Formula, Space group, Theory, Average distance from Pb to its 9 nearest neighbors [Å]
Y6PbGe3Si4, #1, DFT (r2SCAN), 3.110